Computed values

## intermetallic La₁₂Rh₆In (Im3̄)
DFT (r2SCAN) results
DOS(EF): 0.93 per eV per atom

## intermetallic Mg₃RuGa₂ (Immm)
DFT (r2SCAN) results
DOS(EF): 0.35 per eV per atom

## WCr2Al (Imm2)
DFT (r2SCAN) results
DOS(EF): 0.032 per eV per atom

## intermetallic Mg₅In₂Ga₂ (Cmce)
DFT (r2SCAN) results
DOS(EF): 0.42 per eV per atom

## Y9Al3N2 (P-3m1)
DFT (r2SCAN) results
DOS(EF): 0.71 per eV per atom

## intermetallic V₂WRu₅ (Pbam)
DFT (r2SCAN) results
DOS(EF): 0.46 per eV per atom

## intermetallic TiPtCuZn (F4̄3m)
DFT (r2SCAN) results
DOS(EF): 0.70 per eV per atom

## samarium ruthenium germanide (Sm₂RuGe₂) (C2/m)
DFT (r2SCAN) results
DOS(EF): 0.56 per eV per atom

## intermetallic SrPdAgGa₂ (P4/nmm)
DFT (r2SCAN) results
DOS(EF): 0.49 per eV per atom

## barium cerium platinum arsenide (BaCePt₂As₂) (P3̄m1)
DFT (r2SCAN) results
DOS(EF): 0.82 per eV per atom

## yttrium vanadium iridium silicide (Y₂VIr₄Si₃) (P4̄m2)
DFT (r2SCAN) results
DOS(EF): 0.53 per eV per atom

## scandium cobalt germanide (ScCo₂Ge₄) (Pnma)
DFT (r2SCAN) results
DOS(EF): 0.27 per eV per atom

## Hf3Ni12Zn (P4/mmm)
DFT (r2SCAN) results
DOS(EF): 0.26 per eV per atom

## ZrTiW4 (F-43m)
DFT (r2SCAN) results
DOS(EF): 0.38 per eV per atom

## TiCuB (Cmcm)
DFT (r2SCAN) results
DOS(EF): 0.33 per eV per atom

## intermetallic RhPd₃Pt₄ (I4/mmm)
DFT (r2SCAN) results
DOS(EF): 1.49 per eV per atom